Calculated properties

ordered Hf0.5Zr0.5SnS4 (space group #10), 1 + 1 superlattice
functional: r2SCAN+D3(BJ)
mean Zr–neighbor distance (6 nearest neighbors): 2.574 Å
mean Hf–neighbor distance (6 nearest neighbors): 2.553 Å

Hf2S7SnTeZr (space group #6), 2 + 2 superlattice
functional: r2SCAN+D3(BJ)
mean Zr–neighbor distance (6 nearest neighbors): 2.593 Å
mean Sn–neighbor distance (6 nearest neighbors): 2.612 Å

ZrTiSeTe3 (space group Pm)
functional: r2SCAN+D3(BJ)
mean Zr–neighbor distance (6 nearest neighbors): 2.843 Å

ordered PbHf0.5Zr0.5O3 (space group #38), 2 + 2 superlattice
functional: r²SCAN
mean Zr–neighbor distance (6 nearest neighbors): 2.102 Å

S4SnZr (space group #12)
functional: r2SCAN+D3(BJ)
mean Zr–neighbor distance (6 nearest neighbors): 2.577 Å

ordered Hf0.25Zr0.25Ti0.5Se0.5Te1.5 (space group #6), 1 + 1 superlattice
functional: r2SCAN+D3(BJ)
mean Zr–neighbor distance (6 nearest neighbors): 2.842 Å
mean Hf–neighbor distance (6 nearest neighbors): 2.819 Å

O4SnZr (space group #65), 1 + 1 superlattice
functional: HSE
mean Zr–neighbor distance (6 nearest neighbors): 2.093 Å

Zr2Ti2TeSSe6 (space group Pm), 2 + 2 superlattice
functional: r2SCAN+D3(BJ)
mean Zr–neighbor distance (6 nearest neighbors): 2.679 Å
mean Ti–neighbor distance (6 nearest neighbors): 2.589 Å